Calculated properties

Mg2ScGe (magnesium scandium germanide) (P4/mmm, tetragonal); PET-OMat-S (machine-learned potential); formation energy -0.35 eV/atom
Sr2Bi2O7 (Imma); r2SCAN+D4 (remark: doubtful); hole mass (harmonic mean over directions) 1.987 m_e